Calculated properties

As-for-Si substitution at the (011) twin interface in MnP-type NiSi, A = 0.66 nm² per solute
functional: r2SCAN
remark: not checked against measurements
segregation energy from a substitutional site in bulk NiSi (negative if bound) (most stable site): -0.09 eV